DFT results

With r²SCAN, we obtain for Ta4C2N (R-3m) a cell volume per atom of 12.3 Å³ per atom.